Computed values

Crystal & Symmetry & Case & Theory & Remark & Result \\
\hline
atomistic model 2 of SiO2 on the (001) surface of silicon & - & Si atom (bonded to 3 Si at 2.35 to 2.41 Å; 0.0 Å from the defect's centre; 0.9 Å into the Si from the interface) at a Si dangling bond (backed by three Si, a model of the Pb1 centre) (charge -1; 0.9 Å into the Si from the interface) in a stack & PBEsol ΔSCF on HSE06 geometries & atoms' shifts narrowly missed their lab check; one small model of the interface; the frozen core made Si's shifts 12% too large in test molecules & binding-energy shift of the Si 2p photoemission line from its mean position in the defect-free Si interior -1.30 eV; initial-state contribution to the Si 2p core-level shift relative to the mean line position inside the defect-free Si -1.31 eV; Si 2p BE shift due to core-hole screening, relative to the mean line inside the Si in the absence of the defect 0.01 eV \\
nitrided SiO2 on the polar faces of 4H-SiC & - & Si atom (bonded to 2 O at 1.56 to 1.61 Å, 1 H at 1.65 Å and 1 N at 1.66 Å; 3.0 Å from the defect's centre; 1.4 Å into the amorphous SiO2 from the interface at the Si face (0001) of 4H-SiC) at an O vacancy (charge +2; 2.0 Å into the amorphous SiO2 from the interface at the Si face (0001) of 4H-SiC) in a stack & HSE06 ΔSCF & atoms' shifts narrowly missed their lab check; one small model of the interface; atoms move off their sites; the frozen core made Si's shifts 12% too large in test molecules; includes this model's interface dipole & Si 2p core-level shift relative to the mean binding energy inside defect-free 4H-SiC 2.82 eV \\
diamond cubic Si & Fd-3m & As on Si's site next to As on Si's site, charge 0, atom: Si with 3 Si at 2.34 to 2.36 Å and 1 As at 2.40 Å, 2.4 Å from the defect & PBEsol ΔSCF on r²SCAN geometries & such values missed their lab check; one k-point can split like atoms by about 0.3 eV; the frozen core may make Si's shifts 10 to 20% too large & binding-energy shift of the Si 2p photoemission peak from its position in the defect-free material 0.21 eV \\
amorphous Hf0.5Zr0.5O2 on amorphous SiO2 & - & Si atom (bonded to 4 O at 1.62 to 1.64 Å; 5.2 Å into the amorphous SiO2 from the interface) in a stack & PBEsol ΔSCF on HSE06 geometries & atoms' shifts narrowly missed their lab check; one small model of the interface; the frozen core made Si's shifts 12% too large in test molecules & Si 2p binding energy shift relative to the average inside the amorphous SiO2 0.16 eV; initial-state contribution to the Si 2p core-level shift relative to the mean line inside the amorphous SiO2 0.17 eV; final-state (relaxation) component of the Si 2p chemical shift referenced to the mean peak position inside the amorphous SiO2 -0.01 eV \\
amorphous SiO2 capacitor with TiN(001) electrodes and 1.7 excess O atoms per nm² & - & Si atom (bonded to 3 O at 1.62 to 1.72 Å and 1 Si at 2.36 Å; 1.3 Å from the defect's centre; 3.5 Å into the amorphous SiO2 from the electrode's outer plane) at an O vacancy (3.8 Å into the amorphous SiO2 from the electrode's outer plane) in a stack & LAK ΔSCF on r²SCAN geometries & atoms' shifts narrowly missed their lab check; one small model of the interface; the frozen core made Si's shifts 12% too large in test molecules & defect-induced shift in the Si 2p binding energy of the same atom -0.86 eV \\
β-trisilicon tetranitride & - & (V(N) + H(i)) complex, charge +2, on the N site with 3 Si at 1.73 Å, atom: Si with 3 N at 1.66 Å, 2.4 Å from the defect & HSE06 ΔSCF on r²SCAN geometries & such values missed their lab check; the frozen core may make Si's shifts 10 to 20% too large & binding-energy shift of the Si 2p photoemission peak from its position in the defect-free material 1.87 eV \\
La-doped HfO2/SiO2 on Si(001) & - & Si atom (bonded to 4 Si at 2.35 to 2.36 Å; 7.2 Å into the Si from the Si/SiO2 interface at the channel's lower face) in a stack & PBEsol ΔSCF on HSE06 geometries & atoms' shifts narrowly missed their lab check; one small model of the interface; the frozen core made Si's shifts 12% too large in test molecules & silicon 2p binding energy minus its average over the interior of the Si layer -0.01 eV; initial-state ΔBE(Si 2p) vs. mean line in the Si interior -0.01 eV; core-hole screening contribution to the Si 2p shift with respect to the average line inside the elemental silicon 0.00 eV \\
polar-oriented Al0.25Ga0.75N with Si3N4 overlayers & - & Si atom (bonded to 4 N at 1.70 to 1.88 Å; 2.8 Å from the defect's centre; 2.2 Å into the amorphous Si3N4 from the interface at the metal face (0001) of Al0.25Ga0.75N) at an N dangling bond (backed by two Si) (charge 0; spin moment 1 μB; 3.3 Å into the amorphous Si3N4 from the interface at the metal face (0001) of Al0.25Ga0.75N) in a stack & r²SCAN ΔSCF on HSE06 geometries & atoms' shifts narrowly missed their lab check; one small model of the interface; the mean of any spin-split line; the frozen core made Si's shifts 12% too large in test molecules & defect-induced shift in the Si 2p binding energy of the same atom 0.00 eV \\
amorphous SiO2 on amorphous InGaZnO4 (model 2) & - & Si atom (bonded to 1 H at 1.47 Å and 3 O at 1.61 to 1.64 Å; bonded to the added H; 3.4 Å into the amorphous SiO2 from the interface) at an O vacancy with added H (charge +1; 2.8 Å into the amorphous SiO2 from the interface) in a stack & r²SCAN ΔSCF on HSE06 geometries & atoms' shifts narrowly missed their lab check; one small model of the interface; atoms move off their sites; the frozen core made Si's shifts 12% too large in test molecules & defect-induced shift in the Si 2p binding energy of the same atom 0.92 eV \\
polar-oriented GaN with Si3N4 overlayers & - & Si atom (bonded to 1 H at 1.47 Å and 3 N at 1.69 to 1.74 Å; 5.1 Å into the amorphous Si3N4 from the interface at the N face (000-1) of GaN) in a stack & r²SCAN ΔSCF on HSE06 geometries & atoms' shifts narrowly missed their lab check; one small model of the interface; the frozen core made Si's shifts 12% too large in test molecules & Si 2p binding energy shift relative to the average inside the amorphous Si3N4 -0.69 eV \\
germanium & - & (B(Ge) + Si(Ge)) complex, at the measured lattice, charge -1, atom: Si with 1 B at 2.08 Å and 3 Ge at 2.44 Å, part of the defect & r²SCAN ΔSCF & such values missed their lab check; one k-point can split like atoms by about 0.3 eV; the frozen core may make Si's shifts 10 to 20% too large & ΔE_B(Si 2p) relative to Si_Ge (q = 0) -0.22 eV; initial-state contribution to the Si 2p core-level shift relative to substitutional Si on the Ge site in charge state 0 -0.27 eV; final-state contribution to the Si 2p core-level shift relative to Si on the Ge site in charge state 0 0.05 eV \\
Hf0.5Zr0.5O2/SiO2 (IL)/Si(001) & - & Si atom (bonded to 1 O at 1.64 Å and 3 Si at 2.33 to 2.44 Å; 0.6 Å into the Si from the Si/SiO2 interface at the channel's lower face) in a stack & PBEsol ΔSCF on HSE06 geometries & atoms' shifts narrowly missed their lab check; one small model of the interface; the frozen core made Si's shifts 12% too large in test molecules & silicon 2p binding energy minus its average over the interior of the Si layer 0.89 eV; initial-state ΔBE(Si 2p) vs. mean line in the Si interior 0.54 eV; core-hole screening contribution to the Si 2p shift with respect to the average line inside the elemental silicon 0.35 eV \\
SiO2-covered Si3N4 & - & Si atom (bonded to 4 N at 1.66 to 1.74 Å; 3.1 Å from the defect's centre; 6.8 Å into the amorphous Si3N4 from the interface) at an N vacancy (charge -3; 4.6 Å into the amorphous Si3N4 from the interface) in a stack & PBEsol ΔSCF on HSE06 geometries & atoms' shifts narrowly missed their lab check; one small model of the interface; atoms move off their sites; the frozen core made Si's shifts 12% too large in test molecules & defect-induced shift in the Si 2p binding energy of the same atom -2.83 eV; Si 2p initial-state shift referenced to the same atom without the defect -2.82 eV; final-state contribution to the Si 2p core-level shift relative to the same atom without the defect -0.01 eV \\
Si4O5N2/Si(001) stack & - & Si atom (bonded to 4 O at 1.59 to 1.77 Å; 1.7 Å from the defect's centre; 3.4 Å into the amorphous Si4O5N2 from the interface) at an N vacancy (charge +1; 3.7 Å into the amorphous Si4O5N2 from the interface) in a stack & PBEsol ΔSCF on HSE06 geometries & atoms' shifts narrowly missed their lab check; one small model of the interface; atoms move off their sites; the frozen core made Si's shifts 12% too large in test molecules & defect-induced shift in the Si 2p binding energy of the same atom 1.58 eV; Si 2p initial-state shift referenced to the same atom without the defect 1.57 eV; final-state contribution to the Si 2p core-level shift relative to the same atom without the defect 0.01 eV \\
polar-oriented GaN with SiO2 overlayers & - & Si atom (bonded to 3 O at 1.61 to 1.65 Å and 1 Si at 2.42 Å; 1.4 Å from the defect's centre; 5.1 Å into the amorphous SiO2 from the interface at the Ga face (0001) of GaN) at an O vacancy (charge 0; 4.4 Å into the amorphous SiO2 from the interface at the Ga face (0001) of GaN) in a stack & r²SCAN ΔSCF on HSE06 geometries & atoms' shifts narrowly missed their lab check; one small model of the interface; the frozen core made Si's shifts 12% too large in test molecules & E_B − ⟨E_B⟩ for Si 2p (average taken inside the amorphous SiO2 without the defect) -0.74 eV \\
ZrSiO4 & I41/amd & Al on Si's site, charge -1, atom: Si with 4 O at 1.62 to 1.63 Å, 3.6 Å from the defect & HSE06 ΔSCF on r²SCAN geometries & such values missed their lab check; the frozen core may make Si's shifts 10 to 20% too large & binding-energy shift of the Si 2p photoemission peak from its position in the defect-free material -0.25 eV \\